| Compound | Space group | Method | Formation energy [eV/atom] |
|---|---|---|---|
| Hf2Zr2S3Se5 | P3m1 | HSE06+D3(BJ) | -1.7 |